First-principles data

Calculations on interstitial O near the Ge(001)/HfO<sub>2</sub> interface (0.5 Å into the Ge from interface 1, the upper (001) face of Ge against HfO2, bonded to 2 Ge at charge +2, bonded to 1 Ge + 1 Hf at charge -2) with HISS (remark: one site in one model; one charge is only metastable; includes a wider rearrangement of the stack; the defect moves or rebonds away from this site; not converged with the cell's size; its depth differs with its charge; the same calculation in HSE06 missed its lab check) yield a (0/-1) charge transition level above the Ge VBM of 1.89 eV and a (0/-2) charge transition level above the Ge VBM of 1.19 eV.